- GeTe in R3m, polar rhombohedral structure, in shear on (0001) along [-12-10], other stresses relaxed: DFT-r2SCAN ρv² of the slowest elastic wave under 5.2% shear strain 4.6 GPa
- PtAl2 in Fm-3m, fluorite-type structure, under a constant hydrostatic tension of 2 GPa, in tension along [100], other stresses relaxed, stress and strain counted from the hydrostatic state: DFT-r2SCAN effective elastic modulus of the slowest sound wave at tensile strain ε = 7.5% 11.9 GPa
- ZrO2 in P21/c, baddeleyite structure, axes a < b < c, β = 99°, in shear on (110) along [001], other stresses relaxed: DFT-r2SCAN ρv² of the slowest elastic wave under 12.2% shear strain 29.6 GPa
- TaC in Fm-3m, in shear on (111) along [11-2], other stresses relaxed: DFT-r2SCAN (remark: past the first instability in r2SCAN) ρv² of the slowest elastic wave under 14% shear strain 127.2 GPa, ρv² of the slowest elastic wave under 17.5% shear strain 109.7 GPa, ρv² of the slowest elastic wave under 28% shear strain 45.7 GPa, ρv² of the slowest elastic wave under 42% shear strain -31.7 GPa
- Al3Nb in I4/mmm, D022 structure, in biaxial tension in (001), equal strains in the plane, free along its normal: DFT-r2SCAN ρv² of the softest acoustic branch as q → 0 (ε_biaxial = 12%) 32.6 GPa
- Mo5Si3 in I4/mcm, W5Si3-type structure, in shear on (110) along [1-11], other stresses relaxed: DFT-r2SCAN ρv² of the slowest elastic wave under 21% shear strain 30.7 GPa
- WC in P-6m2, WC-type structure, in shear on (0001) along [2-1-10], other stresses relaxed: DFT-r2SCAN (remark: past the first instability in r2SCAN) ρv² of the slowest elastic wave under 17.5% shear strain -31.7 GPa, ρv² of the slowest elastic wave under 21% shear strain -1111.1 GPa